{"formula": "WReS₄", "sg": "Pmmn, No. 59", "xc": "r²SCAN+rVV10", "E_f [eV per atom]": -0.71}
{"formula": "Fe₂PtPdNi₂", "sg": "P4/mmm, No. 123", "xc": "HSE06 hybrid DFT", "remark": "doubtful: it includes the strain energy of another functional's geometry", "E_f [eV per atom]": -0.23}